First-principles data

neutral I atom interacting with a neutral Pt atom in vacuum, lowest-energy electronic state found / scalar-relativistic r²SCAN / highest occupied molecular orbital energy at a separation of 1.5 Å -5.14 eV / highest occupied molecular orbital energy at a separation of 1.6 Å -5.10 eV / highest occupied molecular orbital energy at a separation of 1.8 Å -5.17 eV / highest occupied molecular orbital energy at a separation of 2 Å -5.35 eV / highest occupied molecular orbital energy at a separation of 2.2 Å -5.55 eV
IGZO (space group P2/m, #10), F substituting for O paired with interstitial F, Ga/Zn row ordering, q = 0, O site with 2 Ga neighbors at 1.89–1.90 Å and 2 Zn neighbors at 1.99–2.34 Å / DFT-r2SCAN / q_Bader(Ga) for one atom 1.6 Å from the defect center 2.02 e / q_Bader(Zn) for one atom 2.3 Å from the defect center 1.35 e / q_Bader(O) for one atom 2.4 Å from the defect center -1.30 e / q_Bader(Zn) for one atom 2.5 Å from the defect center 1.33 e / q_Bader(O) for one atom 2.5 Å from the defect center -1.29 e / q_Bader(Ga) for one atom 2.8 Å from the defect center 1.95 e
rutile titanium dioxide, interstitial Ni / DFT-HSE06 (remark: a lower state may be missing; this method missed its lab check on levels) / photoluminescence linewidth at 300 K for recombination of a conduction-band electron with the defect in charge state +3 0.71 eV
interstitial H near SiO₂-covered polar faces of GaN, SiO₂ on N-face GaN(0001̄), interface 2, 4.8 Å deep in the GaN, 1 N neighbours for q = +1, 3 Ga for q = -1 / HISS (remark: one site in one model; the same calculation in HSE06 missed its lab check) / U_eff = E(q+1) + E(q−1) − 2E(q) at q = 0 -2.05 eV
the gas-phase dissociative electron attachment e⁻ + InMe(NH3) → In(NH3) + CH3⁻ / ωB97M-V//ωB97X-D3(BJ) (remark: not checked against measurements) / 0 K thermochemical limit for the reaction 2.25 eV
the reactant complex of the gas-phase ligand exchange Cu(acac)2 + SiH3N(CH3)2 → Cu(N(CH3)2)(acac) + SiH3OC(CH3)(CHC(CH3)(O)), doublet; acac: acetylacetonate / ωB97X-D3(BJ) / r(Si–O) for the bond made in the reaction 3.12 Å / Mayer bond order of the new Si–O bond made by the reaction 0.02
nickel monoaluminide (space group Pm3̄m, #221), sheared along [111̄] on (123), cell otherwise free to relax / RPBE (remark: not checked against measurements) / engineering shear strain γ at the ideal shear strength 28 %
an O vacancy in amorphous In-Ga-Zn oxide (In:Ga:Zn = 3:2:1), mean over 4 sites with 1 In + 1 Ga + 1 Zn around the O site, Fermi level at the conduction band minimum, against ½O2 / DFT-HSE06 (remark: a learned potential made the glass; not checked against measurements; some of its traps are shallow in r2SCAN, and may ionise in a larger cell) / formation energy in charge state 0 3.54 eV